DFT results

[r2SCAN ΔSCF] gallium zinc oxide (amorphous, 1 Ga per 2 Zn), melt-quench model no. 6, without defects (remark: such values missed their lab check; a learned potential made the glass): offset of the mean oxygen 1s minus gallium 2p binding-energy difference from the crystalline beta-Ga2O3 value = -0.15 eV, change in the mean O 1s − Zn 2p binding energy difference relative to crystalline ZnO = -0.20 eV